We ran r2SCAN+U on manganese indium protactinium oxide (MnInPaO6) [P312] and found that its average electron effective mass is 11.00 m₀. We ran DFT-r2SCAN on KSF5 [Pnma] and found that its average electron effective mass is 1.40 m₀. When manganese tantalum vanadium oxide (MnTaVO6) [P-31c] is calculated with r2SCAN+U, the average electron effective mass is 5.80 m₀. We ran DFT-r2SCAN on sodium pentasulfide (Na2S5) [Pba2] and found that its average electron effective mass is 0.81 m₀. We ran r2SCAN+rVV10 on aluminum selenide (Al2Se5) [C2/m] and found that its average electron effective mass is 0.33 m₀. We ran DFT-r2SCAN on neodymium gadolinium gold oxide (Nd2GdAuO6) [P-1] and found that its average electron effective mass is 1.90 m₀. When Cu2ZnSiSe2S2 [Fmm2] is calculated with DFT-r2SCAN, the average electron effective mass is 0.20 m₀. We ran DFT-r2SCAN on K3Rh2IrSe6 [C2/m] and found that its average electron effective mass is 0.40 m₀. When Zn2SeS [R3m] is calculated with DFT-r2SCAN, the average electron effective mass is 0.17 m₀. When terbium erbium iodide (TbErI6) [C2] is calculated with r2SCAN+rVV10, the average electron effective mass is 0.79 m₀. We ran r2SCAN+U on sodium cobalt oxide (Na5Co2O5) [C2/c] and found that its average electron effective mass is 26.00 m₀. When ErCo(CN)6·4H2O [Cmcm] is calculated with r2SCAN+rVV10, the average electron effective mass is 23.00 m₀.